Computed values

Q: What does PBEsol on rescaled r²SCAN geometries give for a free-standing (111) nanofilm (thickness 0.71 nm) of Ag (Fm-3m) (thickness: 3 atomic layers, top-side adsorbate: ordered N at 6.9 atoms/nm², temperature: 300 K, transport direction: [1-21]) (remark: not checked against measurements)?
A: The ballistic conductance per unit width at E − E_F = -0.2 eV is 5.22 G₀/nm, the ballistic conductance per unit width at E − E_F = -0.1 eV is 5.49 G₀/nm, the ballistic conductance per unit width at E − E_F = +0.1 eV is 3.45 G₀/nm and the ballistic conductance per unit width at E − E_F = +0.2 eV is 3.43 G₀/nm.

Task: estimate the HISS result for a Si vacancy with 2 N in place of 2 C beside it near the interface of nitrided SiO2 on the polar faces of 4H-SiC (4H-SiC (0001) Si-face/SiO2 after nitridation, interface 1, 3.2 Å into the 4H-SiC) (remark: one site in one model; shallow levels aren't counted; a broken-symmetry spin state).
Answer: trap charge state in equilibrium with E_F at E_v of 4H-SiC 0.00 e and lowest-formation-energy charge state at the 4H-SiC conduction band minimum -2 e

Q: What does ωB97M-V//ωB97X-D3(BJ) give for the gas-phase dissociative ionization e⁻ + WCl5(NMe3) → WCl5⁺ + NMe3 + 2 e⁻ (remark: not checked against measurements; far from the other functionals)?
A: The reaction threshold energy from thermochemistry at 0 K is 9.93 eV.

Task: estimate the LAK on r²SCAN geometries result for an In atom (with a share of the trapped electrons; neighbours O at 2.10, 2.17, 2.27 and 2.37 Å; nearest metal In at 2.97 Å; 1.59 Å from the defect) at an O vacancy with one H 4.1 Å away (charge -1; as H on metal; the missing O was bonded to 1 In and 2 Ga; the metals nearest to the vacant site are In at 1.6 Å, In at 1.6 Å, In at 2.9 Å, In at 3.2 Å and Ga at 3.5 Å) in amorphous indium gallium oxide with an atomic In:Ga ratio of 2:1 (remark: such values missed their lab check, which had only other elements; a learned potential made the glass; metals trap two of the electrons, and in HSE06 such forms are almost never as stable as charge +1).
Answer: nuclear quadrupole interaction constant C_Q(¹¹⁵In) 180 MHz and asymmetry parameter of the nuclear quadrupole interaction 0.36

Task: estimate the LDA result for a CuInP2S6-type monolayer of CuBiP2S6 in its polar form (upward-polarized state, vertical D/ε0 field applied, sign positive up, ionic positions fixed) (remark: not checked against measurements).
Answer: frozen-ion polarizability normal to the layers per area divided by the vacuum permittivity ε_0 (slope of potential jump vs. field) 5.28 angstrom

Q: What does r²SCAN+rVV10//rev-vdW-DF2 give for the reaction AlCl* → Al* + Cl* on Al/Cu-terminated η2-CuAl(001) (axes b < c < a) (remark: the same calculation in rev-vdW-DF2 missed its lab check)?
A: The activation barrier relative to the adsorbed reactant is 0.44 eV and the saddle-point energy with respect to the gaseous reactant is -1.71 eV.

Task: estimate the r²SCAN+rVV10 result for a C atom (bonded to H, 2 C and Co, and to Mo of the surface; one of 2 alike) of intact adsorbed CoCp2 on Mo(110) (clean surface) (surface coverage 0.89 nm⁻²) (remark: partly dissociated, with a bond stretched by over 18%).
Answer: carbon–hydrogen bond length 1.08 angstrom, shortest C–C bond length 1.45 angstrom, d_max(C–C) 1.48 angstrom, carbon–cobalt bond length 2.07 angstrom, C(adsorbate)-Mo(surface) bond distance 2.67 angstrom and height above the topmost non-hydrogen atom of the adsorbate-free surface 2.7 angstrom

Q: What does rev-vdW-DF2 give for the Fe interstitial embedded within the layer of free-standing monolayer InSe (remark: the same atoms are lower as another defect; not checked against measurements)?
A: The formation energy of the neutral defect relative to bulk bcc Fe is 2.24 eV.

Task: estimate the HSE06 on r²SCAN geometries result for a Ga atom (bonded to 4 O at 1.84 to 1.89 Å) (the higher in coupling of 2 such) in amorphous gallium zinc oxide with an atomic Ga:Zn ratio of 2:1 (non-defective cell, melt-quench realization 5) (remark: such values missed their lab check; a learned potential made the glass).
Answer: C_Q (e²qQ/h) of ⁷¹Ga -13.0 MHz

Task: estimate the r²SCAN+rVV10 result for P (Cmce) (black phosphorus structure, a < c < b, shear on (010) along [101], other stresses relaxed) (remark: on a k-mesh that may miss the band edges).
Answer: computed band-gap energy under 0% shear deformation 0.01 eV, computed band-gap energy under 1.4% shear deformation 0.01 eV, computed band-gap energy under 3.5% shear deformation 0.02 eV, computed band-gap energy under 7% shear deformation 0.10 eV, computed band-gap energy under 10.5% shear deformation 0.19 eV and computed band-gap energy under 12.2% shear deformation 0.22 eV

Task: estimate the HSE06 ΔSCF on r²SCAN+rVV10 geometries result for a C atom (in CO; bonded to O, and to O and C of the surface) of reacted CO (turned into C2H3O (with CH3 from the slab, on O)) on α-cristobalite SiO2(101) surface with 4.9 OCH3 groups per nm² (surface coverage 0.61 nm⁻²) (remark: its lab check passed, but had no case like this; other products may be lower; less sure, as electrons probably drifted into a level that the hole pulls down).
Answer: binding energy E_b of the carbon 1s level with respect to the vacuum level of the surface without adsorbates (calibrated to one measured line) 294.01 eV

Task: estimate the LAK on r²SCAN geometries result for ZnSe (F-43m) with Br on 6.25% of the Se sites (1.4×10²¹ cm⁻³) (periodic array of neutral dopants, at the undoped r2SCAN lattice, no spin-orbit coupling) (remark: not checked against measurements; the sampled k-points may miss some valleys).
Answer: Fermi energy above the conduction band edge for jellium doping of the pure host to the same electron density 1.235 eV